Computed values

| Formula | Symmetry | Functional | Lowest zone-centre optic mode frequency (negative when imaginary) [cm⁻¹] |
|---|---|---|---|
| RbK5As2 | P3m1 | r2SCAN meta-GGA | 45.98 |